{"formula": "the reaction Ru(EtCp)(dmpd)* → Ru(dmpd)* + (EtCp)* on Ru(10-15)", "case": "dmpd: 2,4-dimethylpentadienyl", "xc": "harmonic transition-state theory on RPBE//rev-vdW-DF2", "remark": "DFT didn't follow the whole path; an earlier saddle may be higher", "log10 of the rate constant of the forward reaction in s⁻¹ at 200 °C": 8.7, "log10 of the rate constant of the forward reaction in s⁻¹ at 300 °C": 9.4, "log10 of the rate constant of the forward reaction in s⁻¹ at 400 °C": 9.9, "log10(k_rev/s⁻¹) at 300 °C, per site at unit coverages": -2.8, "log10 of the reactive sticking coefficient at 300 °C": 0.0}